wurtzite aluminium nitride in P63mc, #186, (Zr_Al + Ge_Al) complex, charge -1, spin 1/2, about Cs symmetry, nucleus: N with 3 Al at 1.88 to 1.90 Å and 1 Ge at 1.98 Å, 4.09 Å from the atom with the most spin, mean of 2 alike
functional: DD-PBE0 on HSE06 geometries
isotropic ¹⁴N hfcc: 10.2 MHz
¹⁴N anisotropic hyperfine constant b (A∥ = a + 2b): 1.11 MHz
¹⁴N NQCC: 1.43 MHz
atomic spin population (Voronoi partitioning): 0.022 electrons

wurtzite gallium mononitride in P63mc, #186, Re_Ga, charge +1, spin 1/2, about Cs symmetry, nucleus: N with 1 Re at 1.93 Å and 3 Ga at 1.98 to 2.00 Å, 1.93 Å from the atom with the most spin, mean of 2 alike
functional: DD-PBE0 on HSE06 geometries
isotropic ¹⁴N hfcc: -2.01 MHz
¹⁴N anisotropic hyperfine constant b (A∥ = a + 2b): 2.56 MHz
atomic spin population (Voronoi partitioning): 0.050 electrons

BN in F-43m, C on N's site next to Si on B's site, charge +1, spin 1/2, about C3v symmetry, nucleus: N with 4 B at 1.56 to 1.58 Å, 2.43 Å from the atom with the most spin, mean of 3 alike
functional: PBEsol on HSE06 geometries
remark: probably depends on the cell's size
isotropic ¹⁴N hfcc: 2.27 MHz
¹⁴N anisotropic hyperfine constant b (A∥ = a + 2b): 3.04 MHz
¹⁴N NQCC: 0.33 MHz
atomic spin population (Voronoi partitioning): 0.049 electrons

beta-trisilicon tetranitride in P63/m, #176, Cd_Si, charge -1, spin 1/2, about Cs symmetry, nucleus: N with 3 Si at 1.72 to 1.74 Å, 2.73 Å from the atom with the most spin, mean of 2 alike
functional: PBEsol on HSE06 geometries
isotropic ¹⁴N hfcc: 0.74 MHz
¹⁴N anisotropic hyperfine constant b (A∥ = a + 2b): 1.67 MHz
¹⁴N NQCC: -2.11 MHz
atomic spin population (Voronoi partitioning): 0.028 electrons